First-principles data

- CH3CHOH adsorbed on Mo(110) with a precoverage of 3.6 PF3 nm⁻², 1.12 nm² surface supercell: rev-vdW-DF2 O-H bond length within the adsorbate 0.98 Å